Task: estimate the DFT-r2SCAN result for Mg4Sc5Ni intermetallic in P4/mmm, no. 123 (uniaxially strained by +1% along [001]).
Answer: density of states within about 0.2 eV of the Fermi energy 0.845 states/eV per atom, elastic strain energy 0.263 meV/atom and uniaxial tensile stress (negative in compression) 0.399 GPa

Q: What does SCAN+rVV10 give for CoCu intermetallic in Pm-3m, no. 221 (under 10 GPa pressure)?
A: The net magnetic moment μ is 0.86 μ_B/atom.

Q: What does BEEF-vdW give for Ir3AlCu2 intermetallic in P4mm, no. 99?
A: The E_form is -0.18 eV atom⁻¹.

Task: estimate the PBEsol+DMFT result for MoCo7 in P-6m2.
Answer: calculated bandgap energy 0.00 eV

Task: estimate the DFT-HSE06 result for FeIn4 intermetallic in Im-3m, no. 229 (remark: doubtful).
Answer: cell volume per atom 24.6 A^3/atom

Q: What does DFT-HSE06 give for RhCuAl4 intermetallic in C2/m, no. 12 (remark: doubtful: it includes the strain energy of another functional's geometry)?
A: The E_form is -0.50 eV atom⁻¹.

Q: What does DFT-PBEsol give for Au2Li2SSe in C2/m, no. 12 ((010) biaxial strain, ε = +1%)?
A: The cell volume per atom is 23.6 A^3/atom.

Task: estimate the DFT-r2SCAN result for the magnesium lead zinc telluride Mg2PbZnTe4 in Pm, no. 6 (uniaxially strained by +0.5% along [100]).
Answer: median optical excitation energy 4.375 eV, elastic strain energy 0.079 meV/atom and uniaxial tensile stress (negative in compression) 0.167 GPa